mercury palladium fluoride HgPd4F12 (No. 139) / r²SCAN / principal EFG component Vzz at the Hg site -2.65 ×10²¹ V/m² / EFG asymmetry (Hg) 0.00 / magnitude of e²qQ/h at the Hg site 24.8 MHz / Hg NQR frequency ν_NQR (highest line) 12.4 MHz
intermetallic SrMg9Au2 (No. 141), Mössbauer signal from 197Au nuclei / r²SCAN / nuclear quadrupole splitting of Au 1.01 mm/s / principal EFG component Vzz at the Au site 8.96 ×10²¹ V/m² / EFG asymmetry (Au) 0.63
AlGaN2(10-10)–ZrW2 interface / r²SCAN / interfacial energy γ 1.04 J m⁻²
scandium iron silicide ScFe3Si2 (No. 191) / r²SCAN+SOC / magnetocrystalline anisotropy constant -0.52 MJ/m³ / magnetocrystalline anisotropy energy -0.087 meV per magnetic atom
potassium mercury ruthenium bromide KHgRuBr6 (No. 149) / r²SCAN+SOC / orbital contribution to the Ru magnetic moment with spins oriented along [−0.04 0 1] 0.020 Bohr magnetons / orbital contribution to the Br magnetic moment with spins oriented along [−0.04 0 1] 0.001 Bohr magnetons / orbital contribution to the Ru magnetic moment with spins oriented along [1 0 0.05] 0.157 Bohr magnetons / orbital contribution to the Br magnetic moment with spins oriented along [1 0 0.05] 0.004 Bohr magnetons
intermetallic Ti2CrRh (No. 123) / r²SCAN / mean spins by Hirshfeld partitioning (Cr) 1.65 μB
wollastonite-type CaGeO3, N replacing O, crystallographic site 2i, (x, y, z) = (0.26, 0.32, 0.27) / r²SCAN with HSE06 band edges / triple donor level (3+/2+) above Ev 0.47 eV
Eu2Mg(BO3)2 (C2/m) / r²SCAN+SOC / magnetocrystalline anisotropy constant 2.53 MJ/m³ / magnetocrystalline anisotropy energy 0.98 meV per magnetic atom / magnetic anisotropy field HK 4.8 T / dimensionless magnetic hardness (κ) 1.35 / theoretical limit of the magnetic energy product (BH)_max 346 kJ/m³